r2SCAN gives the (100) surface of SbAlTe3 (space group P-1) (8.1 Å film) a surface energy of 0.08 J/m². PET-OMAD-S (machine-learned potential) gives Ti2Rh2AsP (space group P-4m2) a volume of 15.9 Å³ per atom. r2SCAN+rVV10 gives PtNi6Sn (space group P-6m2) a density of states within about 0.4 eV of the Fermi level of 1.094 states/eV per atom, a spin polarisation near the Fermi level of -56.67 % and a largest spin moment on one atom of 0.574 μB. r2SCAN gives a (100)-oriented surface of RuPt4Pd3 (space group #139) (3.9 Å thick film) a density of states within about 0.2 eV of the Fermi level of 1.591 states/eV per atom. PBEsol gives BaNi3Ga2 (space group #2) a volume of 17.8 Å³ per atom. r2SCAN predicts that MgMnZn6 (space group #38) has a net moment of 0.40 μB per atom. HSE06 predicts that a neutral V_Au center (next to 12 Au) in NiAu7 (space group #225) (calculated in a cell of 32 atoms) (remark: doubtful: the average over energy may be far from the value at the Fermi level itself, and can even change the other way) has a density of states within about 0.4 eV of the Fermi level of 0.315 states/eV per atom. PBEsol gives a slab model of the (100) surface of Sc4TiAs5 (thickness ≈ 8 Å, indexed as {310} in the underlying cubic cell) a work function of 4.10 eV. HISS gives a 2D form of TiSn2Pt2Se10 (space group #12) (number of layers: 2) a computed band gap of 1.01 eV. r2SCAN+SOC predicts that a (110)-oriented surface of Y2CuGa (space group #225) (7.4 Å thick film) has a density of states within about 0.2 eV of the Fermi level of 0.622 states/eV per atom. PBEsol gives a neutral Si_i center in magnesium silicide (Mg2Si) (space group #189) (calculated in a cell of 54 atoms) a density of states within about 0.4 eV of the Fermi level of 0.186 states/eV per atom. r2SCAN gives a slab model of the (001) surface of NbNi3 (around 14 Å in thickness) a density of states within about 0.2 eV of the Fermi level of 0.614 states/eV per atom. HSE06 predicts that the (010) surface of BiAs3Se6 (space group P21/m) (5.7 Å film) has a computed smallest direct gap of 1.037 eV. PBEsol predicts that a neutral V_As center (site 1 of 4) in In5Al3As4Sb4 (space group #160) (48-atom simulation cell, with respect to the elemental phases) (remark: doubtful) has a defect formation energy of 3.01 eV. r2SCANh predicts that Al2InGa3PAs5 (space group #146) has an onset of strong absorption (10 per μm) of 2.888 eV, a reflectance at 589 nm of 29.40 %, a refractive index at 589 nm of 3.367, an extinction coefficient at 589 nm of 0.086, a refractive index at 193 nm of 1.880 and an extinction coefficient at 193 nm of 3.001. SG4 predicts that a neutral C_i center in PtCu3Zn4 (space group #51) (32-atom simulation cell, with respect to the elemental phases) (remark: doubtful: it includes the strain energy of another functional's geometry) has a defect formation energy of 2.94 eV.